r2SCAN+rVV10 gives C22H22CoN4O6 (space group P-1) an elastic tensor component C45 of -4.8 GPa, an elastic tensor component C46 of -1.9 GPa and an elastic tensor component C56 of -1.6 GPa.
r2SCAN gives C2LaNi (space group Amm2) an elastic tensor component C11 of 200 GPa, an elastic tensor component C12 of 75.8 GPa, an elastic tensor component C13 of 79.9 GPa, an elastic tensor component C22 of 305 GPa, an elastic tensor component C23 of 115 GPa and an elastic tensor component C33 of 249 GPa.